First-principles data

## monoclinic ordered Si0.5Ge0.5 [C2/c], (001) facet, 4.8 Å thick hydrogen-passivated film
DFT (r2SCAN) results
E_surf with the bulk solid and H2 molecules as reference states: 0.152 J m⁻²

## Ge, (001) facet, 8.6 Å thick hydrogen-passivated film
DFT (PBEsol) results
remark: doubtful: it includes the strain energy of another functional's geometry
E_surf with the bulk solid and H2 molecules as reference states: 0.376 J m⁻²

## hexagonal diamond Si [P63/mmc], (10-10) surface, 13.3 Å film, hydrogen-capped
BLYP results
remark: doubtful: it includes the strain energy of another functional's geometry
E_surf with the bulk solid and H2 molecules as reference states: 0.020 J m⁻²

## beta-SiC, (110) facet, 10.8 Å thick hydrogen-passivated film
PET-OMat-S (machine-learned potential) results
E_surf with the bulk solid and H2 molecules as reference states: -0.188 J m⁻²

## trigonal SnSi2Ge3 [P3m1], (11-20) facet, 6.1 Å thick hydrogen-passivated film
DFT (r2SCAN) results
remark: doubtful: it includes the strain energy of another functional's geometry
E_surf with the bulk solid and H2 molecules as reference states: 0.210 J m⁻²

## GeSi3 [C2/m], (100) surface, 6.3 Å film, hydrogen-capped
DFT (PBEsol) results
E_surf with the bulk solid and H2 molecules as reference states: 0.226 J m⁻²

## hexagonal ordered Sn0.5Ge0.5 [P6_3mc], (10-10) facet, 11.2 Å thick hydrogen-passivated film
DFT-LDA results
remark: doubtful: it includes the strain energy of another functional's geometry
E_surf with the bulk solid and H2 molecules as reference states: 0.339 J m⁻²

## hexagonal diamond (C), (10-10) facet, 6.5 Å thick hydrogen-passivated film
r²SCAN+D4 results
remark: doubtful: it includes the strain energy of another functional's geometry
E_surf with the bulk solid and H2 molecules as reference states: -0.508 J m⁻²